DFT results

r2SCAN on r2SCAN+rVV10 geometries predicts that one triplet O2 molecule in SiO2 with an amorphous structure (lowest-energy interstitial site of one cell, centre 3.11 Å from the nearest pristine host atom, shortest nonbonded contact O···O 3.08 Å) (remark: not checked against measurements; a learned potential made the glass; the search can miss sites where the gas takes an electron or reacts) has an incorporation energy E_inc (free-gas reference, negative means bound) of -0.10 eV.
DD-PBE0 predicts that F_i in amorphous InGaZnO4 with a low mass density of 5.24 g/cm³ (site occupied as fluoride at defect charge -1, In cations 2.27, 2.29 and 2.32 Å from F, electron chemical potential at the CBM, ½F2 reference state) (remark: a learned potential made the glass; not checked against measurements; one site in one model) has an energy required to form the defect in charge state -1 of -3.81 eV.